crystal, symmetry, case, theory, remark, result
YLaO₂(112̄0) surface, R3̄m, 13.4-Å-thick slab, HSE06 hybrid DFT, doubtful: it includes the strain energy of another functional's geometry, surface energy σ 0.83 J m⁻²
Pt₃NbCa₂Ge₄, P4̄m2, -, r2SCAN meta-GGA, -, unit cell dimension a 4.185 Å; unit cell dimension c 10.94 Å
SnGe₂SiO₈, Cmmm, "neutral germanium vacancy defect (Vac_{Ge}), 24 atoms per supercell", r2SCAN meta-GGA, -, net spin magnetization integrated over the cell 4 μB; maximum site-projected spin moment 0.581 μB
CoVO4, C2/m, "(001) surface, 17.8 Å film", PBEsol+U, doubtful: it includes the strain energy of another functional's geometry, surface energy σ 1.09 J m⁻²
Ga₂PtZr₂(100) surface, P4/mbm, 13.0-Å-thick slab, r2SCAN meta-GGA, -, work function 3.64 eV
Bi₂O₂Te, I4/mmm, "strontium substituting for bismuth (Sr_{Bi}), site fraction 1/10", r2SCAN meta-GGA, -, energy of substitution -4.12 eV
Bi₂RhTi₄, C2/c, "neutral bismuth antisite on the rhodium site (Bi_{Rh}), 28-site supercell, all Δμ = 0 relative to the elemental phases", TM, doubtful: it includes the strain energy of another functional's geometry, formation enthalpy 2.28 eV
chalcopyrite SnCdAs₂, -, "copper substituting for tin (Cu_{Sn}), site fraction 1/8", MACE-MPA-0 (machine-learned potential), -, energy of substitution 0.77 eV
Ga₃In₃P₂Sb₄, Cm, "lead substituting for indium (Pb_{In}) (site 1 of 3), site fraction 1/9", HSE06 hybrid DFT, -, energy of substitution 1.06 eV
Al₆TaTi₅, Cmmm, -, DFT (PBEsol), -, "near-Fermi-level density of states (DOS, window half-width ≈ 0.4 eV) 0.791 states/eV per atom"
GaNb₂C MAX phase, -, "bromine substituting for carbon (Br_{C}), site fraction 1/8", r2SCAN meta-GGA, -, unit cell dimension a 3.151 Å; unit cell dimension c 13.94 Å; average nearest-neighbor distance at the 6-coordinate dopant site 2.518 Å; atomic volume change ΔΩ/Ω0 3.685 %
MgAgP, F-43m, "neutral Mg vacancy, 24-atom cell, from the pure elements", DFT (PBEsol), doubtful, formation enthalpy 1.90 eV
CrThS₃(100) surface, Pnma, 14.2-Å-thick slab, DFT (PBEsol), not the ground state, surface energy σ 0.79 J m⁻²
SrPdCuAsSb, P4/nmm, -, DFT (PBEsol), -, cell volume per atom 20.5 A^3/atom
InPd₅Ge, P4/mmm, "copper substituting for palladium (Cu_{Pd}) (12-fold site), site fraction 1/20", HSE06 hybrid DFT, -, energy of substitution 0.38 eV
TiHfSb, P4/nmm, "indium substituting for antimony (In_{Sb}), site fraction 1/8", r2SCAN meta-GGA, -, "near-Fermi-level density of states (DOS, window half-width ≈ 0.4 eV) 0.609 states/eV per atom"